At the r²SCAN level, Ti_In at the (110) APB in indium monophosphide (InP) [#216] (after shear displacement parallel to the boundary plane, starting from the ideal structure, defect charge q = +1) (remark: not checked against measurements; the reference site may not be converged) shows a segregation energy (on the site nearest the fault plane, negative if bound) of 0.656 eV and a segregation energy (on the lowest site near the fault, negative if bound) of -0.005 eV. At the r2SCAN-D4//PBE0-D3(BJ) level, the gas-phase reaction Ru(tfac)3 → Ru(tfac)2 + tfac (tfac: trifluoroacetylacetonato) (remark: not checked against measurements) shows a bond dissociation enthalpy at 298 K of 342.1 kJ/mol. At the HSE06 (partly with r2SCAN force constants) + T-matrix level, Ir replacing Ga in gallium mononitride (GaN) (in the q = +2 charge state) (remark: not checked against measurements; the defect's scattering is probably a little low; a weak resonance can come from the cell's size; from a small supercell, whose images affect the defect strongly) shows a resonant phonon-scattering frequency of 2.6 THz. At the GGA-PBEsol level, Y-doped wurtzite AlN with Y on 33.3% of cation sites ((0001)-oriented film at -1% biaxial strain, single Al32Y16N48 special quasirandom structure) (remark: the same calculation in r2SCAN+rVV10 missed its lab check) shows an electromechanical coupling kt² of 12.9 %. According to PBE0-D3(BJ) on r2SCAN+rVV10 geometries, the reaction Si-H + H2 → Si-H + H2 of one molecule with one Si-H bond in amorphous SiN:H network in which H makes up 20% of the atoms (Si44N62H26 cell) (attack at Si bearing 1 H and 3 N, leaving H attached to 1 Si, one 1.45 Å bond chosen as representative) (remark: the glass is a bond-switching model; a higher saddle may lie on the way) has a theoretical gap of the cell at Γ (at the transition state) of 5.55 eV. According to one-shot HSE06 on r2SCAN+rVV10 orbitals and geometries, a free-standing (001) film of 6 cation layers cut from polar orthorhombic (Pca21) HfO2 (polar axis c, 1×2 cell, with 2 × (OH⁻ added on the positive face and H⁺ added on the negative face), doped with 1 N for O and 1 F for O per 52 Å² cell, dopants in the middle layers) (remark: not checked against measurements) has a solution energy (taking up HF and NH3 and giving off H2O) of 1.656 eV per N. According to ωB97M-V//ωB97X-D3(BJ), the polar dissociation of an isolated MoCl3(NH2) molecule to MoCl2(NH2)⁺ and Cl⁻ by electron impact (remark: not checked against measurements) has a thermochemical threshold energy at 0 K of 8.06 eV. According to r²SCAN, Al-doped antipolar orthorhombic Pbca Hf0.5Zr0.5O2 with 6.25% Al on the cation sites and 1.56% charge-compensating O vacancies on the O sites (Hf15Zr15Al2O63 SQS supercell, one configuration, matched to the polar phase's (001) plane at 0% biaxial strain, own lowest-energy orientation) (remark: not checked against measurements) has an energy relative to the polar Pca21 film of 6.6 meV per formula unit. According to r²SCAN, interstitial F next to Pt on a lattice site in elemental silicon (Si) (charge +1, Cs but nearly C3v symmetry, local vibrational mode: the only one found about its light atoms, mainly a stretch of Si-F) (remark: further local modes may be missing) has a share of the mode's kinetic energy (on the defect's F) of 0.60, a share of the mode's kinetic energy (on a Si 1.63 Å from the defect's F) of 0.39 and an angle of the motion from a ⟨111⟩ direction (for the defect's F) of 1 degrees. According to rev-vdW-DF2, free-standing 2H-WSe2 monolayer with C at the Se site has a most stable charge with Fermi level in mid gap of 0.00 e. At the r2SCAN ΔSCF on r2SCAN+rVV10 geometries level, an O atom (in O3Ru; bonded to Ru, and to Si and Ni of the surface) of reacted RuO4 (split into O3Ru (on Ni and Si) and O (on Si)) on bare (010) surface of NiSi (space group Pnma, b < a and b < c) (adsorbed at a surface density of 0.89 × 10¹⁴ per cm²) (remark: not checked against measurements; the thin slab distorts; the surface is metastable, as it has a lower form; other products may be lower) shows a core-level O 1s binding-energy shift (relative to O bonded to Ru in gaseous RuO4, after adding the adsorbate-free surface's work function) of -4.30 eV, an initial-state part of the O 1s shift (relative to O bonded to Ru in gaseous RuO4, after adding the adsorbate-free surface's work function) of -1.82 eV and a final-state (screening) part of the O 1s shift (relative to O bonded to Ru in gaseous RuO4, after adding the adsorbate-free surface's work function) of -2.48 eV. At the LAK on r2SCAN geometries level, an O atom (bonded to 1 In and 2 Ga at 1.80 to 2.02 Å) in amorphous oxide with a metal composition of In:Ga:Zn = 2:1:1 (defect-free, melt-quenched sample 4) (remark: such values missed their lab check; a learned potential made the glass) shows a quadrupole coupling C_Q of ¹⁷O of 4.25 MHz. According to r2SCAN+rVV10 on rescaled rev-vdW-DF2 geometries, S substituting for one Co atom at a depth of 3.0 Å in Co/Si-terminated CoSi(100) (S moves off-site on relaxation) (remark: the same calculation in rev-vdW-DF2 missed its lab check on pure metals; the slab may have a lower magnetic state; the clean slab may be magnetic) has a substitution energy (S taken from gaseous H2S minus H2, Co returned to ferromagnetic solid Co) of 3.74 eV. At the transition-state theory on r2SCAN+rVV10 level, MoCl5 adsorbed on hydroxylated α-cristobalite SiO2(101) (4.9 single silanols/nm²) (supercell area 1.63 nm², p_gas = 10 Pa) (remark: not checked against measurements; includes a surface proton's move) shows a log10 of the equilibrium fractional coverage by the intact molecule, ignoring reactions (250 °C) of -4.7. At the rev-vdW-DF2 level, the reaction SiCl3* → SiCl2* + Cl* on Sc/Si-terminated ScSi(010) (axes c < a < b) (remark: the saddle has no imaginary mode on a rigid slab; the program warned about an electronic state; the barrier may be too low, as DFT didn't follow the whole path) shows a Cl-Si distance in the transition state (breaking bond) of 2.56 Å, a net Bader charge on the adsorbate in the transition state of -1.16 e and a zero-point correction to the forward barrier of -0.01 eV. At the r²SCAN level, a C dangling bond (backed by three Si) with added F near the interface of SiO2 on the polar faces of 4H-SiC (1.0 Å into the 4H-SiC from interface 2, the C face, (000-1), of 4H-SiC against SiO2) (remark: one site in one model; the site was built around H, so may be tight; a lower structure may be missing; not checked against measurements) shows a binding energy (positive if bound) relative to a free F atom (charge 0 before and after) of 3.85 eV, a binding energy (positive if bound) relative to a free F atom (Fermi level at the VBM of 4H-SiC) of 3.85 eV, a binding energy (positive if bound) relative to a free F atom (Fermi level at mid-gap of 4H-SiC) of 3.85 eV and a binding energy (positive if bound) relative to a free F atom (Fermi level at the CBM of 4H-SiC) of 2.62 eV. According to r2SCAN+rVV10 with PBEsol's Born charges and ε∞, perovskite-phase SrTiO3 with Ba occupying 3 of the Sr sites in 4 formula units (lowest arrangement found, (110) film at 0% biaxial strain, space group Pm, pseudocubic axes a ≤ b, single domain at 0 K and fixed strain) (remark: this method missed its lab check; for one orientation of the dopants; the cell is polar, so this may be a frozen ferroelectric's response; omits the quantum motion that keeps real SrTiO3 non-polar) has a mean static permittivity of 67.0, a static permittivity normal to the film of 51.8, a static permittivity along a of 66.7, a static permittivity along b of 66.7 and a static permittivity along c of 67.6. According to r²SCAN, Sc-doped wurtzite AlN with Sc on 27.1% of cation sites (0 GPa, Al35Sc13N48 quasirandom supercell, single configuration, one polar domain) has an elastic constant C11 of 326 GPa, an elastic constant C12 of 145 GPa, an elastic constant C13 of 128 GPa, an elastic constant C33 of 244 GPa and an elastic constant C44 of 104 GPa. According to HSE06 (partly with r2SCAN force constants) + T-matrix and Boltzmann transport, interstitial B in bixbyite diindium trioxide [#206] (defects of charge +3 at 1 × 10²⁰ cm⁻³, no scattering by free electrons or holes) (remark: the same calculation in r2SCAN missed its lab check on dopants that give free carriers; the defect's scattering is probably a little low) has a mean phonon-defect scattering rate (0.5 THz) of 0.18 ns⁻¹, a mean phonon-defect scattering rate (1 THz) of 3.2 ns⁻¹, a mean phonon-defect scattering rate (1.5 THz) of 19 ns⁻¹, a mean phonon-defect scattering rate (2 THz) of 64 ns⁻¹, a mean phonon-defect scattering rate (3 THz) of 150 ns⁻¹ and a mean phonon-defect scattering rate (4 THz) of 130 ns⁻¹. At the HSE06 ΔSCF on r2SCAN geometries level, an In atom (with a share of the trapped electrons; neighbours O at 2.12, 2.15 and 2.19 Å; nearest metal Zn at 2.63 Å; 3.6 Å from the defect) at interstitial H (charge -1; as a hydroxyl; nearest metals Ga at 2.2 Å, Zn at 2.4 Å, Ga at 2.4 Å, In at 2.9 Å and Ga at 3.0 Å) in glassy InGaZnO4 (remark: not checked against measurements; a learned potential made the glass; metals trap two of the electrons, and in HSE06 such forms are almost never as stable as charge +1; includes a lasting rearrangement of the glass; without the cell's charged background, about 0.2 eV higher per unit of positive charge) shows a core-level In 3d binding-energy shift (relative to its element's mean in the defect-free film) of -0.47 eV. At the r2SCAN on r2SCAN+rVV10 geometries level, a surface Zr atom (bonded to 6 O, and to F of the adsorbate; 1.6 Å below the adsorbate-free surface's top heavy atom) beside reacted CF3COOH (split into C2F3O2 (on Zr) and H (on O)) on hydroxylated m-ZrO2(-111) slab with 4.5 bridge-bonded OH per nm² of surface (adsorbed at a surface density of 0.75 × 10¹⁴ per cm²) (remark: other products may be lower) shows a Bader charge of Zr (ground state) of 2.63 e and a Bader charge of Zr (with the core hole, counting its charge) of 2.69 e. According to ωB97M-V//ωB97X-D3(BJ), the polar dissociation of an isolated NCl3 molecule to NCl2⁺ and Cl⁻ by electron impact (remark: not checked against measurements) has a thermochemical threshold energy at 0 K of 7.89 eV. At the LAK on r2SCAN geometries level, a Zn atom (bonded to 4 O at 1.96 to 2.10 Å) in amorphous GaZnO_x (Ga/Zn = 1/5) (defect-free, melt-quenched sample 1) (remark: such values missed their lab check; a learned potential made the glass) shows a quadrupole coupling C_Q of ⁶⁷Zn of 26.9 MHz. According to r2SCAN ΔSCF, a Zr atom (bonded to 7 O at 2.02 to 2.43 Å; 3.3 Å into the amorphous ZrO2 from the electrode's outer plane) in a stack of amorphous ZrO2 layer between (001)-oriented TiN electrodes with an additional 5.2 oxygen atoms per square nanometre (remark: atoms' shifts narrowly missed their lab check; one small model of the interface; a final state screened by an electron from the metal, up to 1 eV under the poorly screened one; the oxide's binding energies are probably too high) has a difference of the Zr 3d binding energy from that of gaseous ZrF4 (the solid's counted from the Fermi level, and the gas's from the vacuum level) of -8.99 eV.